DFT results

| formula | symmetry | theory | remark | E_f [eV atom⁻¹] |
|---|---|---|---|---|
| WTiP2I2 | P-6m2 | GGA-PBE | doubtful: it includes the strain energy of another functional's geometry | 0.17 |